Computed values

orthorhombic Ba2ZnSi3 in Fmmm, neutral V(Si) center (site 2 of 2), supercell of 24 atoms by r2SCAN -> electronic density of states near the Fermi level (within about 0.4 eV) 0.436 states/eV per atom
tetragonal MgScNi in P4/mmm by PBEsol (remark: without LO-TO splitting) -> highest Γ-point phonon frequency 317 1/cm
tetragonal Ca2YAg in P4mm, (110)-oriented surface, 10.3 Å thick film by optB88-vdW -> electronic density of states near the Fermi level (within about 0.2 eV) 1.207 states/eV per atom
Fe11Si5 in Pm-3m, Bi substituting for Fe (next to 8 Fe), 1 in 22 by PBEsol -> substitutional energy 4.17 eV